First-principles data

r²SCAN+rVV10 gives single Al atom on suspended h-BN monolayer with a tetravacancy centred on one N whose 6 edge atoms are each terminated by one H (in its adsorbed configuration) a d_min(Al–H) of 2.68 Å.